Computed values

1. BaHfSb2O8 (C2/m), +1.5% biaxial strain in the (001) plane: hybrid DFT (HSE06) calculated band gap 4.2 eV